Computed values

Task: estimate the r²SCAN result for Cs2Pd3Te4 (Fmmm).
Answer: total magnetic moment per atom 0.00 μB per atom

Task: estimate the optB86b-vdW result for TmHCl2 (P63/mmc) (remark: 4f moments left out).
Answer: total magnetic moment per atom 0.00 μB per atom

Q: What does r2SCAN+U give for CeKCs<sub>2</sub>I<sub>6</sub> (I4/m) (remark: the magnetic order is undecided)?
A: The total magnetic moment per atom is 0.10 μB per atom.

Q: What does r²SCAN give for K<sub>2</sub>NiC<sub>2</sub>O<sub>6</sub> (C2/m)?
A: The total magnetic moment per atom is 0.18 μB per atom.

Task: estimate the r²SCAN result for W<sub>2</sub>In<sub>2</sub>Ba<sub>3</sub>O<sub>12</sub> (P-4m2).
Answer: total magnetic moment per atom 0.00 μB per atom

Q: What does r2SCAN+rVV10 give for Ta<sub>2</sub>PdS<sub>5</sub> (C2/m)?
A: The total magnetic moment per atom is 0.00 μB per atom.

Task: estimate the optB86b-vdW result for PtK<sub>2</sub>As<sub>2</sub> (Cmcm).
Answer: total magnetic moment per atom 0.00 μB per atom

Task: estimate the r2SCAN+D4 result for C<sub>3</sub>H<sub>6</sub>PN (P1).
Answer: total magnetic moment per atom 0.00 μB per atom

Task: estimate the r²SCAN result for AuCs<sub>2</sub>O<sub>2</sub>I (P2<sub>1</sub>/m).
Answer: total magnetic moment per atom 0.00 μB per atom

Q: What does r²SCAN give for IrV<sub>5</sub>Si<sub>2</sub> (Pmmm)?
A: The total magnetic moment per atom is 0.00 μB per atom.

Q: What does r²SCAN give for TiZr<sub>5</sub>O<sub>2</sub> (P222<sub>1</sub>)?
A: The total magnetic moment per atom is 0.00 μB per atom.

Q: What does r2SCAN+rVV10 give for FeLuI (P-3m1) (remark: the magnetic order is undecided)?
A: The total magnetic moment per atom is 0.40 μB per atom.

Task: estimate the r²SCAN result for NaB<sub>2</sub>AsO<sub>6</sub> (P-31c).
Answer: total magnetic moment per atom 0.00 μB per atom

Q: What does r²SCAN give for Mn<sub>4</sub>NaP<sub>3</sub> (I4mm)?
A: The total magnetic moment per atom is 0.00 μB per atom.

Task: estimate the r²SCAN result for ZrLi<sub>2</sub>Br<sub>4</sub>Cl<sub>2</sub> (Fddd).
Answer: total magnetic moment per atom 0.00 μB per atom

Task: estimate the HSE result for CuBiF<sub>6</sub> (R-3).
Answer: total magnetic moment per atom 0.00 μB per atom

Task: estimate the r2SCAN+rVV10 result for Hf<sub>2</sub>ScRbO<sub>6</sub> (P-3m1).
Answer: total magnetic moment per atom 0.00 μB per atom

Task: estimate the r²SCAN result for K2NiF4-type Ca<sub>2</sub>GeO<sub>4</sub>.
Answer: total magnetic moment per atom 0.00 μB per atom

Q: What does r2SCAN+rVV10 give for Ca<sub>2</sub>H<sub>3</sub>Br (P-3m1)?
A: The total magnetic moment per atom is 0.00 μB per atom.

Task: estimate the r²SCAN result for Al<sub>2</sub>Ir<sub>3</sub>Rh<sub>3</sub>Ca<sub>4</sub> (P-6m2).
Answer: total magnetic moment per atom 0.00 μB per atom

Q: What does HSEsol give for Cu2CdHfTe4 (I-42m)?
A: The total magnetic moment per atom is 0.00 μB per atom.

Q: What does HSE give for wurtzite-derived MoZn<sub>3</sub>N<sub>4</sub>?
A: The total magnetic moment per atom is 0.00 μB per atom.

Q: What does r²SCAN give for Fe<sub>5</sub>Zr (P6<sub>3</sub>mc)?
A: The total magnetic moment per atom is 1.99 μB per atom.

Q: What does r2SCAN+rVV10 give for MgS (P63/mmc)?
A: The total magnetic moment per atom is 0.00 μB per atom.

Task: estimate the r2SCAN+rVV10 result for GaCd<sub>3</sub>Sb<sub>3</sub> (P4<sub>2</sub>/ncm).
Answer: total magnetic moment per atom 0.00 μB per atom

Task: estimate the HSE result for KCdScTe3 (R3m).
Answer: total magnetic moment per atom 0.00 μB per atom

Q: What does HSEsol give for K3NaS2 (Ibam)?
A: The total magnetic moment per atom is 0.00 μB per atom.

Task: estimate the r2SCAN+rVV10 result for Rb<sub>2</sub>CsAs (P6<sub>3</sub>mc).
Answer: total magnetic moment per atom 0.00 μB per atom

Q: What does r2SCAN+U give for Nb<sub>2</sub>CrO<sub>6</sub> (P4<sub>2</sub>/mnm)?
A: The total magnetic moment per atom is 0.00 μB per atom.

Q: What does r²SCAN give for ScAl2BC (P63/mmc)?
A: The total magnetic moment per atom is 0.00 μB per atom.

Task: estimate the r²SCAN result for GdB<sub>3</sub>O<sub>6</sub> (P2<sub>1</sub>) (remark: the magnetic order is undecided).
Answer: total magnetic moment per atom 0.70 μB per atom

Q: What does r²SCAN give for FeMgLiH<sub>7</sub> (Pmn2<sub>1</sub>)?
A: The total magnetic moment per atom is 0.00 μB per atom.